Simulation summary

crystal  symmetry  system  method  remark  result
orthorhombic scandium zirconium nitride (ScZr3N4)  Cmmm  -  rVV10  -  density of states within about 0.2 eV of the Fermi level 0.309 states/eV per atom
monoclinic magnesium niobium oxide (MgNb2O6)  C2/m  -  PBEsol+U  doubtful  electron effective mass 1.58 m_e
orthorhombic barium strontium oxide (Ba2SrO3)  Cmcm  -  GGA-PBEsol  -  volume 19 Å³/atom
rhombohedral cesium potassium indium chloride (CsK2InCl6)  R3  (0001) in-plane biaxial strain of +1%  r²SCAN  -  static dielectric constant 6
rhombohedral titanium tin nitride (Ti2SnN)  R-3m  with the lattice vectors of Ti2GeN  PET-OMAD-S (machine-learned potential)  -  lowest optical phonon at the zone centre (negative if imaginary) 118.0 cm⁻¹
ScZnInO4  Imma  -  r²SCAN  -  volume 12 Å³/atom
rhombohedral MgCN2  R-3m  -  SevenNet-0 (machine-learned potential)  -  volume 11 Å³/atom
monoclinic MoInO4F  C2/m  -  GGA-PBEsol  -  lowest optical phonon at the zone centre (negative if imaginary) 23.15 cm⁻¹; mean electronic relative permittivity 3.032; long-wavelength refractive index (mean over directions) 1.741